compound  symmetry  case  theory  result
CuSnAsSe  R3m, #160  -  SevenNet-l3i5 (machine-learned potential)  lowest Γ-point phonon frequency excluding acoustic modes (imaginary reported as negative) 38.43 cm⁻¹
Pt4Pd6LiAu  I4/mmm, #139  -  HSE  lowest Γ-point phonon frequency excluding acoustic modes (imaginary reported as negative) 55.67 cm⁻¹
NiAl7  C2/m  -  PET-OMat-S (machine-learned potential)  lowest Γ-point phonon frequency excluding acoustic modes (imaginary reported as negative) 64.90 cm⁻¹
YNiLiSi2  I-4m2, #119  -  HSE  lowest Γ-point phonon frequency excluding acoustic modes (imaginary reported as negative) 158.8 cm⁻¹
In5Al3As8  R3m  -  r²SCAN  lowest Γ-point phonon frequency excluding acoustic modes (imaginary reported as negative) 26.06 cm⁻¹; direction-averaged lattice contribution to the thermal conductivity at 300 K 16.03 W/(m·K); in-plane (⊥ c) lattice thermal conductivity at 300 K 18.82 W/(m·K); c-axis lattice thermal conductivity at 300 K 10.44 W/(m·K); directionally averaged lattice thermal conductivity at 300 K without isotope scattering 16.05 W/(m·K)
Sn5GeSi3C3  Cm, #8  -1% biaxial strain in the (010) plane  r²SCAN  lowest Γ-point phonon frequency excluding acoustic modes (imaginary reported as negative) 70.95 cm⁻¹
Ni2S  Cmcm, #63  -  r2SCAN+rVV10  lowest Γ-point phonon frequency excluding acoustic modes (imaginary reported as negative) 128.7 cm⁻¹
CaCdSe2  P4/mmm, #123  -  GGA-PBEsol  lowest Γ-point phonon frequency excluding acoustic modes (imaginary reported as negative) 33.16 cm⁻¹